HSE06 gives PdCo<sub>2</sub>Se<sub>4</sub> [P1, no. 1] (chemically ordered, Cm) (remark: doubtful: it includes the strain energy of another functional's geometry) an energy relative to the C2/m order of 71.38 meV/atom.

HSE06 predicts that VMoB3 [Amm2] (Amm2 order with 39% unlike pairs) (remark: doubtful: it includes the strain energy of another functional's geometry) has an energy relative to the C2/m order of 20.32 meV/atom.

r²SCAN predicts that MgPbSe<sub>2</sub> [P4/mmm, no. 123] (ordered, space group P-1, 67% unlike pairs) has an energy relative to the C2/m order of 76.72 meV/atom.

r²SCAN predicts that In<sub>2</sub>Ca<sub>2</sub>SrAs<sub>4</sub> [P1, no. 1] (chemically ordered, Cm) (remark: doubtful: it includes the strain energy of another functional's geometry) has an energy relative to the C2/m order of -2.991 meV/atom.

BEEF-vdW gives PtHf<sub>3</sub>Se<sub>8</sub> [P1, no. 1] (chemically ordered, Cm) (remark: doubtful: it includes the strain energy of another functional's geometry) an energy relative to the C2/m order of -0.106 meV/atom.

HSE06 predicts that Li<sub>2</sub>NaCs<sub>2</sub>Br<sub>5</sub> [P1, no. 1] (chemically ordered, P1) (remark: doubtful: it includes the strain energy of another functional's geometry) has an energy relative to the C2/m order of 21.25 meV/atom.

SevenNet-0 (machine-learned potential) gives VCrB2 [Pm] an energy relative to the C2/m order of -0.384 meV/atom.

HSE06 predicts that SnPbTe<sub>2</sub> [C2/m, no. 12] (remark: doubtful: it includes the strain energy of another functional's geometry) has an energy relative to the C2/m order of -0.310 meV/atom.

HSE06+D3(BJ) predicts that SnGe<sub>3</sub>P<sub>4</sub> [Pm, no. 6] (remark: doubtful: it includes the strain energy of another functional's geometry) has an energy relative to the C2/m order of 5.255 meV/atom.

r²SCAN+D3(BJ) gives ScICl [P1, no. 1] (chemically ordered, P1) (remark: doubtful: it includes the strain energy of another functional's geometry) an energy relative to the C2/m order of -2.043 meV/atom.

MACE-MPA-0 (machine-learned potential) predicts that GaNbO<sub>4</sub> (gallium niobate) [P1, no. 1] (ordered, space group P1, 62% unlike pairs) has an energy relative to the C2/m order of 67.89 meV/atom.

HSE06 gives Sc<sub>2</sub>GeSe<sub>4</sub> [P1, no. 1] (ordered, space group P1, 50% unlike pairs) an energy relative to the C2/m order of 1.118 meV/atom.

r²SCAN+rVV10 predicts that Ag<sub>2</sub>Sb<sub>2</sub>MnSe<sub>6</sub> [C2, no. 5] (ordered, space group C2, 44% unlike pairs) (remark: doubtful: it includes the strain energy of another functional's geometry) has an energy relative to the C2/m order of 6.504 meV/atom.

LDA gives WSeTe [Cm, no. 8] (remark: doubtful: it includes the strain energy of another functional's geometry) an energy relative to the C2/m order of 47.87 meV/atom.

PET-MAD-S 1.6 (machine-learned potential) predicts that ZrSeTe [P2/m] (remark: doubtful: it includes the strain energy of another functional's geometry) has an energy relative to the C2/m order of 4.791 meV/atom.

r²SCAN gives NiPdFe<sub>3</sub>Mn<sub>3</sub> [Cmcm, no. 63] (remark: doubtful: it includes the strain energy of another functional's geometry) an energy relative to the C2/m order of -18.70 meV/atom.

optB88-vdW predicts that Sb<sub>4</sub>As<sub>2</sub>SeS<sub>2</sub> [P1, no. 1] (chemically ordered, Cm) (remark: doubtful: it includes the strain energy of another functional's geometry) has an energy relative to the C2/m order of -13.42 meV/atom.

rev-vdW-DF2 predicts that PtHfSe<sub>4</sub> [P1, no. 1] (ordered, space group Cm, 33% unlike pairs) has an energy relative to the C2/m order of 0.008 meV/atom.

PBEsol gives Zn<sub>2</sub>BaRb<sub>2</sub>S<sub>4</sub> [P1, no. 1] an energy relative to the C2/m order of 26.93 meV/atom.

BEEF-vdW gives PtNb2S6 [P-1] (P-1 order) (remark: doubtful: it includes the strain energy of another functional's geometry) an energy relative to the C2/m order of -0.105 meV/atom.

HISS predicts that Y<sub>2</sub>La<sub>4</sub>Ge<sub>3</sub>Se<sub>3</sub> [Cm, no. 8] (remark: doubtful: it includes the strain energy of another functional's geometry) has an energy relative to the C2/m order of -4.259 meV/atom.

HSE06 gives Ti3B2O [Immm] (remark: doubtful: it includes the strain energy of another functional's geometry) an energy relative to the C2/m order of -34.31 meV/atom.

HSE06+D3(BJ) predicts that SnZrHf<sub>2</sub>S<sub>8</sub> [P-1, no. 2] (chemically ordered, P-1) (remark: doubtful: it includes the strain energy of another functional's geometry) has an energy relative to the C2/m order of 2.654 meV/atom.

HSE06 predicts that WSn2S4Se2 [P1] (Cm order) (remark: doubtful: it includes the strain energy of another functional's geometry) has an energy relative to the C2/m order of -29.89 meV/atom.

r²SCAN gives SnY<sub>2</sub>Te<sub>4</sub> [P1, no. 1] (chemically ordered, Cm) an energy relative to the C2/m order of 0.414 meV/atom.

MS-PBEl predicts that NbTaCN [C2, no. 5] (remark: doubtful: it includes the strain energy of another functional's geometry) has an energy relative to the C2/m order of -0.130 meV/atom.

PET-OMat-S (machine-learned potential) predicts that PtNi<sub>2</sub>IrSc<sub>2</sub> [P-1, no. 2] has an energy relative to the C2/m order of -0.055 meV/atom.

SOGGA11 predicts that Ba<sub>2</sub>OHI [P-1, no. 2] (ordered, space group P-1, 43% unlike pairs) (remark: doubtful: it includes the strain energy of another functional's geometry) has an energy relative to the C2/m order of -25.65 meV/atom.

PET-OMat-S (machine-learned potential) gives Pb<sub>2</sub>STe [P2/m, no. 10] an energy relative to the C2/m order of 45.30 meV/atom.

vdW-DF2 gives AlWO<sub>4</sub> [I4<sub>1</sub>/a, no. 88] (remark: doubtful: it includes the strain energy of another functional's geometry) an energy relative to the C2/m order of 114.2 meV/atom.

HSE06 predicts that Co9AgCu2 [P-1] (P-1 order with 67% unlike pairs) (remark: doubtful: it includes the strain energy of another functional's geometry) has an energy relative to the C2/m order of 35.12 meV/atom.

SG4 predicts that Pb2Cd2SnSe5 [P-1] (P-1 order with 50% unlike pairs) (remark: doubtful: it includes the strain energy of another functional's geometry) has an energy relative to the C2/m order of -1.890 meV/atom.